{"formula": "methyl-functionalized amorphous SiO2 (model of SiOCH) with 2.8 Si-CH3/nm² and 1.4 OH/nm²", "case": "reaction O-[C3H9Si]* + Ru(EtCp)2 → O-Ru(EtCp)* + [C3H9Si]EtCp (Ru(EtCp)2 = bis(ethylcyclopentadienyl)ruthenium) at a full inhibitor layer of (dimethylamino)trimethylsilane (bound by SiMe3(NMe2) + H* → SiC3H9* + C2H7N; 0.7 per nm²), A = 1.45 nm² per cell", "xc": "optB88-vdW//r2SCAN+rVV10", "remark": "not checked against measurements; a higher saddle may lie on the way; from a constrained structure, not a true saddle; one patch of a glass that a learned potential made; the slab may have a lower form", "ΔE‡ relative to the separated reactants [eV]": 2.76, "activation barrier from the adsorbed state [eV]": 3.74}
{"formula": "amorphous Si3N4 with 4.3×10¹⁴ cm⁻² NH2 and 4.3×10¹⁴ cm⁻² NH", "case": "reaction Mo(CO)6 → MoC6O6(NH2)* (in which the surface's Si-N bond parts, with what it took from the surface in brackets) at a full inhibitor layer of benzenethiol (bound by PhSH + NH2* → C6H5S* + NH3; 3.4 per nm²), less one molecule per cell,, A = 1.16 nm² per cell", "xc": "optB88-vdW//r2SCAN+rVV10", "remark": "not checked against measurements; its edge-sharing tetrahedra may be unusually reactive; one patch of a glass that a learned potential made; the slab has a lower form", "ΔE‡ relative to the separated reactants [eV]": 0.96, "activation barrier from the adsorbed state [eV]": 1.64, "shift of the transition-state energy by the inhibitor, inhibited less uninhibited surface, each at its best site [eV]": 0.06, "reaction energy before product desorption, relative to the separated reactants [eV]": -0.46}
{"formula": "bare Ru(0001)", "case": "reaction Ru(EtCp)2 → C14H17Ru* + H* (by C-H scission; Ru(EtCp)2 = bis(ethylcyclopentadienyl)ruthenium) at a full inhibitor layer of butylphosphonic acid (bound by BuPO3H2 → PC4H10O3* + ½ H2; 5.7 per nm²), less one molecule per cell,, 1.57 nm² cell", "xc": "r2SCAN+rVV10", "remark": "not checked against measurements; the reference layer relaxed to a lower form", "ΔE‡ relative to the separated reactants [eV]": 1.45, "activation barrier from the adsorbed state [eV]": 2.15, "shift of the transition-state energy by the inhibitor, inhibited less uninhibited surface, each at its best site [eV]": 3.74, "reaction energy before product desorption, relative to the separated reactants [eV]": 1.35}